DFT results

rev-vdW-DF2 predicts that an I substitutional on Se (ISe) (site 6 of 6) in WMoSe$_3$Te in P3m1, trigonal (doped with 5.56% iodine) has a unit-cell parameter a of 3.372 angstrom, a mean distance between the dopant and its 3 nearest neighbours of 2.779 angstrom and a relative change in volume per atom of 0.893 %.